DFT results

formula, case, method, remark, distance from Nb to its nearest bonded Cl neighbour [Å], longest Nb-Cl bond distance [Å], Nb–O bond length to the surface [Å], height h above the top non-H atom of the adsorbate-free slab [Å]
surface-hydroxylated m-HfO2(-111) (2.3 OH_t and 2.3 OH_br per nm²), "Nb atom (bonded to 5 Cl, and to O of the surface) of intact adsorbed NbCl5, at a coverage of 0.76/nm²", r2SCAN+rVV10, a bond of the surface opens, 2.32, 2.58, 1.86, 1.3